In experiments on undoped InPO4 (Cmcm), the band gap is 3.8 eV. When titanium substituting for indium (Ti_{In}) in tetragonal indium orthophosphate (I41/amd) (site fraction 1/8) is calculated with DFT (PBEsol), the calculated max. energy gap near E_F is 3.279 eV and the calculated energy of the lowest unoccupied state relative to the highest occupied state is 0.019 eV.

When a neutral hydrogen interstitial defect (H_{i}) in rhombohedral ScKSe2 (R-3m) (28-atom host supercell) is calculated with MGGAC, the calculated max. energy gap near E_F is 2.117 eV and the calculated energy of the lowest unoccupied state relative to the highest occupied state is 0.000 eV.

We ran HLE16 on zinc substituting for cadmium (Zn_{Cd}) in orthorhombic Cd2BeO3 (Cmc21) (site fraction 1/16) and found that its calculated max. energy gap near E_F is 2.303 eV and its calculated energy of the lowest unoccupied state relative to the highest occupied state is 2.303 eV.

We ran DFT-LDA on germanium substituting for nitrogen (Ge_{N}) in rhombohedral Ag3NO3Se (R3c) (site fraction 1/4) and found that its calculated max. energy gap near E_F is 0.236 eV and its calculated energy of the lowest unoccupied state relative to the highest occupied state is 0.000 eV.